1. monoclinic magnesium zinc cadmium oxide Mg2Zn2CdO5 (Cm, No. 8): MS-PBEl formation enthalpy -1.74 eV atom⁻¹